{"compound": "reaction AlH3(N(CH3)3)* → AlH2(N(CH3)3)* + H* on Al/Ni-terminated NiAl(110) precovered with 1.8 (Cp) per nm²", "system": "1.64 nm² cell", "method": "harmonic transition-state theory on optB88-vdW//rev-vdW-DF2", "remark": "the same calculation in rev-vdW-DF2 missed its lab check on clean surfaces' barriers; may be too fast, as any rise to the separated fragments isn't counted", "log10 of the forward rate constant in s⁻¹ (200 °C)": 11.3, "log10 of the forward rate constant in s⁻¹ (300 °C)": 11.7, "log10 of the forward rate constant in s⁻¹ (400 °C)": 11.9, "log10 of the reaction probability per collision from the gas (300 °C, if the layer doesn't block it)": 0.0}
{"compound": "polar orthorhombic (Pca21) HfO2 with Ca on 3.12% of the cation sites and compensating vacancies on 1.56% of the O sites", "system": "(111) film at -2% biaxial strain, one quasi-random Hf31CaO63 cell, uniform polarization reversal through the tetragonal structure", "method": "r2SCAN+rVV10", "remark": "not checked against measurements; the tetragonal structure is no minimum here, so the path may pass by others", "switching barrier [meV per formula unit]": 61.0, "energy of the reversed state relative to the start, with the dopants left in place [meV per formula unit]": 24.1, "spontaneous polarization (half the charge switched along c) [μC/cm²]": 52.8, "spontaneous polarization (normal to the film) [μC/cm²]": 31.5}
{"compound": "3C-SiC", "space_group": "F-43m", "system": "Na on C's site, in the growth that favours it most, with chemical potentials relative to the elements of -0.14 eV for Na and -0.59 eV for C", "method": "r2SCAN with HSE06 band edges", "remark": "not converged with the cell's size; an unsure finite-size correction; not checked against measurements", "formation energy with Fermi level at valence band top (charge +4) [eV]": 4.27, "formation energy with Fermi level at valence band top (charge +3) [eV]": 4.13}
{"compound": "a free-standing (-111) film of 6 cation layers cut from monoclinic (P21/c) HfO2", "system": "bare, doped with 1 Be for Hf and 1 O vacancy per 44 Å² cell, dopants in the middle layers", "method": "one-shot HSE06 on r2SCAN+rVV10 orbitals and geometries", "remark": "not checked against measurements", "solution energy (taking up wurtzite BeO and giving off monoclinic HfO2) [eV per Be]": 3.060}
{"compound": "bare monoclinic HfO2(-111)", "system": "ligand transfer O* + TiF4 → O-TiF3* + F*, which hands F to a top Hf atom (originally bonded to 6 O), 1.31 nm² cell", "method": "r2SCAN+rVV10", "remark": "not checked against measurements", "adsorption energy before reaction (negative if bound) [eV]": -3.11, "reaction energy (from the separated reactants to the product) [eV]": -2.88, "reaction energy (from the separated reactants to the product, at the best site found) [eV]": -3.01}
{"compound": "bare Cu(111)", "system": "reaction thiophene → C4H4S* (with its ring open), 0.88 nm² cell, gas at 10 Pa", "method": "transition-state theory on r2SCAN+rVV10", "remark": "this method missed its lab check on sticking probabilities; the product can fall back, so it assumes a further step that takes 1 s", "log10 of the net rate per site in s⁻¹, ignoring competing reactions (150 °C)": -2.5, "log10 of the net rate per site in s⁻¹, ignoring competing reactions (250 °C)": -4.6, "log10 of the net rate per site in s⁻¹, ignoring competing reactions (350 °C)": -6.0, "log10 of the net rate per site in s⁻¹, ignoring competing reactions (450 °C)": -7.0}
{"compound": "Si(100)-(2×1):H,OH with one of each on every dimer and all OH along the same edge of the row", "system": "F atom (in C4F5; bonded to C; F-C 1.32 Å; one of 4 alike) of reacted hexafluorobutadiene (split into C4F5 (on Si) and F (on Si)), coverage 0.85 per nm²", "method": "PBEsol ΔSCF on r2SCAN+rVV10 geometries", "remark": "its lab check passed, but had no case like this; other products may be lower", "core-level F 1s binding energy (from the vacuum level of the adsorbate-free surface, calibrated to one measured line) [eV]": 692.92}
{"compound": "gaseous InCl3(NH3)", "system": "name: amminetrichloroindium", "method": "binary-encounter-Bethe (BEB) theory on Hartree-Fock orbitals with an ωB97M-V threshold", "remark": "not checked against measurements", "peak total electron-impact ionization cross section [Å²]": 15.9, "electron energy at the peak of the ionization cross section [eV]": 74}